First-principles data

Task: estimate the DFT (PBEsol) result for barium iridium zinc nitride (Ba2IrZnN) [P4/mmm, #123] (-1% uniaxial strain along [110]) (remark: without LO-TO splitting).
Answer: highest-frequency Γ mode without LO–TO splitting 822 cm⁻¹

Task: estimate the HSE06 hybrid DFT result for B19 WIr (+1.6% biaxial strain in the (001) plane).
Answer: density of states within about 0.2 eV of the Fermi energy 0.484 states/eV per atom, mean carrier speed at the Fermi energy 6.353 10⁵ m/s, E(ε) − E(0) 18.76 meV/atom and mean in-plane normal stress in the tension-positive convention 12.31 GPa